Computed values

[r²SCAN+U+rVV10 shifted to the HSE06 gap] rhombohedral Mn(OH)F (space group R3m): lowest photon energy with direct absorption coefficient α_dir ≥ 1 μm⁻¹ = 4.59 eV, calculated E_onset − Eg = 0.57 eV, lowest photon energy with direct absorption coefficient α_dir ≥ 10 μm⁻¹ = 6.34 eV, 589 nm absorption coefficient due to k-conserving transitions = 0.00 per μm, ideal solar cell efficiency η (thickness L = 0.5 μm, direct absorption) = 0.0 %
[r²SCAN+rVV10 shifted to the HSE06 gap] RaHgO2 (space group R-3m): lowest photon energy with direct absorption coefficient α_dir ≥ 1 μm⁻¹ = 3.97 eV, calculated E_onset − Eg = 0.33 eV, lowest photon energy with direct absorption coefficient α_dir ≥ 10 μm⁻¹ = 4.40 eV, 589 nm absorption coefficient due to k-conserving transitions = 0.00 per μm, ideal solar cell efficiency η (thickness L = 0.5 μm, direct absorption) = 0.0 %
[r²SCAN shifted to the HSE06 gap] PbVTeO6 (space group P-31c): lowest photon energy with direct absorption coefficient α_dir ≥ 1 μm⁻¹ = 2.88 eV, calculated E_onset − Eg = 0.03 eV, lowest photon energy with direct absorption coefficient α_dir ≥ 10 μm⁻¹ = 4.21 eV, 589 nm absorption coefficient due to k-conserving transitions = 0.00 per μm, ideal solar cell efficiency η (thickness L = 0.5 μm, direct absorption) = 5.2 %
[r²SCAN shifted to the HSE06 gap] Ba2OF2 (space group P42/mcm): lowest photon energy with direct absorption coefficient α_dir ≥ 1 μm⁻¹ = 3.70 eV, calculated E_onset − Eg = 0.09 eV, lowest photon energy with direct absorption coefficient α_dir ≥ 10 μm⁻¹ = 4.34 eV, 589 nm absorption coefficient due to k-conserving transitions = 0.00 per μm, ideal solar cell efficiency η (thickness L = 0.5 μm, direct absorption) = 0.5 %
[r²SCAN+U shifted to the HSE06 gap] RbCeIn2Br6 (space group R3): lowest photon energy with direct absorption coefficient α_dir ≥ 1 μm⁻¹ = 4.19 eV, calculated E_onset − Eg = 0.37 eV, lowest photon energy with direct absorption coefficient α_dir ≥ 10 μm⁻¹ = 5.50 eV, 589 nm absorption coefficient due to k-conserving transitions = 0.00 per μm, ideal solar cell efficiency η (thickness L = 0.5 μm, direct absorption) = 0.0 %
[r²SCAN shifted to the HSE06 gap] orthorhombic TmSeF (space group Pnma) (remark: 4f levels left out): lowest photon energy with direct absorption coefficient α_dir ≥ 1 μm⁻¹ = 4.42 eV, calculated E_onset − Eg = 0.59 eV, lowest photon energy with direct absorption coefficient α_dir ≥ 10 μm⁻¹ = 4.54 eV, 589 nm absorption coefficient due to k-conserving transitions = 0.00 per μm, ideal solar cell efficiency η (thickness L = 0.5 μm, direct absorption) = 0.0 %
[r²SCAN shifted to the HSE06 gap + spin-orbit coupling] rhombohedral CsTl(BH4)2 (space group R-3m): lowest photon energy with direct absorption coefficient α_dir ≥ 1 μm⁻¹ = 5.23 eV, calculated E_onset − Eg = 0.03 eV, lowest photon energy with direct absorption coefficient α_dir ≥ 10 μm⁻¹ = 5.46 eV, 589 nm absorption coefficient due to k-conserving transitions = 0.00 per μm, ideal solar cell efficiency η (thickness L = 0.5 μm, direct absorption) = 0.0 %
[r²SCAN shifted to the HSE06 gap] CsLiCl2F8 (space group C2/m): lowest photon energy with direct absorption coefficient α_dir ≥ 1 μm⁻¹ = 5.35 eV, calculated E_onset − Eg = 0.11 eV, lowest photon energy with direct absorption coefficient α_dir ≥ 10 μm⁻¹ = 6.08 eV, 589 nm absorption coefficient due to k-conserving transitions = 0.00 per μm, ideal solar cell efficiency η (thickness L = 0.5 μm, direct absorption) = 0.0 %
[r²SCAN+rVV10 shifted to the HSE06 gap] orthorhombic Tl2CdBr3Cl (space group Immm): lowest photon energy with direct absorption coefficient α_dir ≥ 1 μm⁻¹ = 3.49 eV, calculated E_onset − Eg = 0.32 eV, lowest photon energy with direct absorption coefficient α_dir ≥ 10 μm⁻¹ = 4.43 eV, 589 nm absorption coefficient due to k-conserving transitions = 0.00 per μm, ideal solar cell efficiency η (thickness L = 0.5 μm, direct absorption) = 1.1 %
[r²SCAN+rVV10 shifted to the HSE06 gap] triclinic C12H14FeN2O2S2 (space group P-1): lowest photon energy with direct absorption coefficient α_dir ≥ 1 μm⁻¹ = 3.51 eV, calculated E_onset − Eg = 0.30 eV, lowest photon energy with direct absorption coefficient α_dir ≥ 10 μm⁻¹ = 4.53 eV, 589 nm absorption coefficient due to k-conserving transitions = 0.00 per μm, ideal solar cell efficiency η (thickness L = 0.5 μm, direct absorption) = 1.8 %
[r²SCAN shifted to the HSE06 gap] orthorhombic yttrium aluminum sulfide YAlS3 (space group Pnma): lowest photon energy with direct absorption coefficient α_dir ≥ 1 μm⁻¹ = 3.53 eV, calculated E_onset − Eg = 0.34 eV, lowest photon energy with direct absorption coefficient α_dir ≥ 10 μm⁻¹ = 4.07 eV, 589 nm absorption coefficient due to k-conserving transitions = 0.00 per μm, ideal solar cell efficiency η (thickness L = 0.5 μm, direct absorption) = 1.1 %
[r²SCAN+rVV10 shifted to the HSE06 gap] triclinic (NH4)2TiP4O13 (space group P-1): lowest photon energy with direct absorption coefficient α_dir ≥ 1 μm⁻¹ = 4.78 eV, calculated E_onset − Eg = 0.01 eV, lowest photon energy with direct absorption coefficient α_dir ≥ 10 μm⁻¹ = 4.95 eV, 589 nm absorption coefficient due to k-conserving transitions = 0.00 per μm, ideal solar cell efficiency η (thickness L = 0.5 μm, direct absorption) = 0.0 %
[r²SCAN shifted to the HSE06 gap] tetragonal francium beryllium hydride Fr3BeH5 (space group I4/mcm): lowest photon energy with direct absorption coefficient α_dir ≥ 1 μm⁻¹ = 3.45 eV, calculated E_onset − Eg = 0.09 eV, lowest photon energy with direct absorption coefficient α_dir ≥ 10 μm⁻¹ = 4.87 eV, 589 nm absorption coefficient due to k-conserving transitions = 0.00 per μm, ideal solar cell efficiency η (thickness L = 0.5 μm, direct absorption) = 1.3 %
[r²SCAN shifted to the HSE06 gap] monoclinic STPP (space group C2/c): lowest photon energy with direct absorption coefficient α_dir ≥ 1 μm⁻¹ = 7.53 eV, calculated E_onset − Eg = 0.96 eV, lowest photon energy with direct absorption coefficient α_dir ≥ 10 μm⁻¹ = 8.43 eV, 589 nm absorption coefficient due to k-conserving transitions = 0.00 per μm, ideal solar cell efficiency η (thickness L = 0.5 μm, direct absorption) = 0.0 %
[r²SCAN shifted to the HSE06 gap] K3DyV2O8 (space group P-3m1) (remark: 4f levels left out): lowest photon energy with direct absorption coefficient α_dir ≥ 1 μm⁻¹ = 5.10 eV, calculated E_onset − Eg = 0.12 eV, lowest photon energy with direct absorption coefficient α_dir ≥ 10 μm⁻¹ = 5.39 eV, 589 nm absorption coefficient due to k-conserving transitions = 0.00 per μm, ideal solar cell efficiency η (thickness L = 0.5 μm, direct absorption) = 0.0 %
[r²SCAN+rVV10 shifted to the HSE06 gap] monoclinic CH4FMgNa3O7P2 (space group P21/m): lowest photon energy with direct absorption coefficient α_dir ≥ 1 μm⁻¹ = 7.29 eV, calculated E_onset − Eg = 0.36 eV, lowest photon energy with direct absorption coefficient α_dir ≥ 10 μm⁻¹ = 8.54 eV, 589 nm absorption coefficient due to k-conserving transitions = 0.00 per μm, ideal solar cell efficiency η (thickness L = 0.5 μm, direct absorption) = 0.0 %